Computed values

With HSE06, we obtain for NaAg2InCl6 (R3) a volume of 24.9 A^3/atom.